{"formula": "gallium(III) fluoride", "sg": "R-3c, rhombohedral", "xc": "r2SCAN meta-GGA", "shear modulus [GPa]": 51, "Young's modulus [GPa]": 110}